BaSrI₂Br₂ (Pmn2₁) by HSE06 -> calculated VBM–CBM gap 4.54 eV
Nb₂S (P4/nmm), +1% axial strain in the [110] direction by SCAN+rVV10 -> average volume per atom 17.1 Å³ per atom
TaNiAs (P-62m) by PBEsol+DMFT -> largest paramagnetic-state d-shell local moment at long times 0.042 μB, highest instantaneous on-site magnetic moment of the d electrons 0.981 μB, quasiparticle mass renormalisation 1.075
CsRbBr2 (P4/mmm) by DD-r2SCANH -> calculated VBM–CBM gap 7.06 eV
Au₃InSnBi (R3), +5.4% shear, axes [11-20] and [1-100] by PET-OMAD-S (machine-learned potential) -> strain energy 1.458 meV atom⁻¹, shear stress τ 0.317 GPa
Y2Ag2TeSSe2 (Cm) by PBEsol -> reciprocal of the direction-averaged inverse hole effective mass 0.365 m_0, Hill shear modulus 27.23 GPa, aggregate Young's modulus Y (VRH) 70.72 GPa, maximum phonon frequency at Γ (simulation cell) 270.9 cm^-1, mixing enthalpy with respect to Cmm2 YAgSSe and Cmm2 YAgTeSe 4.352 meV atom⁻¹, Poisson's ratio from the Hill-averaged bulk and shear moduli 0.298
SnPtO₄ (Fdd2) by MVS -> electron band mass 0.52 m_0
Zr2TiSn (P4/mmm) by r2SCAN+D3(BJ)-ATM -> average volume per atom 20.6 Å³ per atom